Simulation summary

Compound; Symmetry; System; Method; Specific surface energy [J m⁻²]
Cu2MgSiSe2S2; C2; (10-1) surface; r²SCAN; 0.57